Crystal  System  Functional  Remark  Mean Nb polar displacement along the a axis [Å]  Average polar displacement of Nb along b [Å]  c component of the average Nb polar displacement [Å]
KNbO3 (perovskite)  (110) film at 0% biaxial strain, space group R3m, pseudocubic axes a ≤ b  DFT (PBEsol)  not checked against measurements; one mode may be slightly unstable  0.103  0.104  0.102